At the r2SCAN+rVV10 level, orthorhombic Er$_{2}$TeSe$_{2}$ (space group Immm) shows a CBM effective mass of 0.37 mₑ.
According to DFT (r2SCAN), tetragonal La$_{4}$Sn$_{2}$N (space group I4/mmm) has a volume per atom of 30.4 A^3/atom.
At the DFT (r2SCAN) level, orthorhombic Ca$_{2}$YZn$_{4}$Si$_{4}$ (space group Immm) shows an avg. Bader vol. (Ca) of 13.8 Å^3, an avg. Bader vol. (Y) of 16.5 Å^3, an avg. Bader vol. (Zn) of 17.9 Å^3 and an avg. Bader vol. (Si) of 23.4 Å^3.
According to r2SCAN+rVV10, tetragonal CsS$_{2}$ (space group I$\bar{4}$2d) has a VB1–VB2 splitting of 0.00 eV.
At the r2SCAN+rVV10 shifted to the HSE06 gap level, LiNO3·3H2O (space group Cmcm) shows a RI at 589 nm (along a) of 1.39, a refractive index n$_{b}$ at 589 nm of 1.59 and a refractive index n in the crystallographic c direction at λ = 589 nm of 1.57. In experiments on LiNO3·3H2O (Cmcm), the refractive index is 1.49 (single crystal, at 589 nm, middle principal value).
At the DFT (r2SCAN) level, Y3(BO3)S3 (space group P-1) shows a C$_{45}$ of 3.6 GPa, a C$_{46}$ of 1.5 GPa and a C$_{56}$ of -1.7 GPa.
According to r2SCAN+rVV10, Ta2Mo2O11 (space group R-3m) has a Ta 5d electron count per atom (filled states) of 2.2, an occupied Ta 5d band center relative to the valence band maximum of -3.66 eV, a Mo 4d electron count per atom (filled states) of 3.4, an occupied Mo 4d band center relative to the valence band maximum of -3.76 eV, an O 2p electron count per atom (filled states) of 4.8 and an occupied O 2p band center relative to the valence band maximum of -2.17 eV.
At the DFT (r2SCAN) level, Pd4Au3Sn (space group I4/mmm) shows a bare plasma frequency ω$_{pl}$ of 5.55 eV, an rms Fermi velocity ⟨v_F²⟩^(1/2) of 7.33 ×10⁵ m/s, a product of electrical resistivity ρ and carrier mean free path λ of 12.6 ×10⁻¹⁶ Ω m², a smallest intraband plasma frequency of 5.28 eV, a largest principal plasma frequency of 6.06 eV and a ρ$_{0λ}$ along the best axis of 11.4 ×10⁻¹⁶ Ω m².